Calculated properties

crystal	case	theory	remark	molecular adsorption energy (negative if bound) [eV]
amorphous SiO2 with 4.1 OH/nm²	tricarbonyl(cycloheptatriene)molybdenum adsorbed on a full inhibitor layer of bis(dimethylamino)dimethylsilane (bound by SiMe2(NMe2)2 + H* → SiC4H12N* + C2H7N; 2.1 per nm²), less one molecule per cell,, 1.45 nm² cell	optB88-vdW//r2SCAN+rVV10	not checked against measurements; one patch of a glass that a learned potential made; the reference layer relaxed to a lower form; the slab has a lower form	-1.04
a-Si3N4 slab terminated by NH2 (4.3 nm⁻²) and NH (4.3 nm⁻²)	tricarbonyl(1,3-cyclohexadiene)ruthenium adsorbed on a full inhibitor layer of acetylacetone (enol) (bound by Hacac + NH2* → C5H7O2* + NH3; 3.4 per nm²), 1.16 nm² cell	ωB97M-V//r2SCAN+rVV10	not checked against measurements; one patch of a glass that a learned potential made; the slab has a lower form	-0.67